Calculations on ScTi3Co4Ni4 in Cm with SevenNet-l3i5 (machine-learned potential) yield a ΔHf of -0.4 eV/atom. With r²SCAN, we obtain for VRu3Te6 in R-3 a ΔHf of -0.3 eV/atom. Calculations on Cd3ZnS3Te in P3m1 with PET-OMAD-S+D3(BJ) (machine-learned potential) yield a ΔHf of -0.5 eV/atom. With r²SCAN, we obtain for Pd7In3 in C2/m a ΔHf of -0.5 eV/atom. Calculations on BaMnP2Se8 in P-3 with r²SCAN+rVV10 (remark: doubtful: it includes the strain energy of another functional's geometry) yield a ΔHf of -0.6 eV/atom. With r²SCAN, we obtain for Mg3ZnSi4N8 in C2 a ΔHf of -1.3 eV/atom. Calculations on Al2AsBi in I-42d with MS0 (remark: doubtful: it includes the strain energy of another functional's geometry) yield a ΔHf of -0.3 eV/atom. Calculations on ScZr2Fe in Pnma with r²SCAN+rVV10 yield a ΔHf of 0.0 eV/atom. With GGA-PBEsol, we obtain for LaRh2P2 in P4/nmm a ΔHf of -1.2 eV/atom. With r²SCAN, we obtain for MnAu3 in P63/mmc (remark: not the ground state) a ΔHf of -0.2 eV/atom. Calculations on Rh4Pt in I4/m with LDA (remark: doubtful: it includes the strain energy of another functional's geometry) yield a ΔHf of 0.0 eV/atom. With MACE-MPA-0 (machine-learned potential), we obtain for V2Fe3Si in P63/mmc a ΔHf of -0.3 eV/atom. Calculations on ordered Ta0.25Nb0.75Pt3 in Fmm2 with r²SCAN+D3(BJ) (remark: doubtful: it includes the strain energy of another functional's geometry) yield a ΔHf of -0.7 eV/atom. Calculations on Bi2Sb4STe8 in Cm with SCAN+rVV10 (remark: doubtful: it includes the strain energy of another functional's geometry) yield a ΔHf of -0.1 eV/atom. With MS0, we obtain for LaRh2B2N in I4/mmm (remark: doubtful: it includes the strain energy of another functional's geometry) a ΔHf of -1.0 eV/atom. With BEEF-vdW, we obtain for Au4Ag2Cd3 in C2/m a ΔHf of -0.1 eV/atom.